First-principles data

[DFT (PBEsol)] scandium nickel platinum selenide (Sc₂NiPtSe₇) [Imma]: energy of mixing from Sc2Ni2Se7 and Sc2Pt2Se7 in the Fd-3m structure = 5.220 meV/atom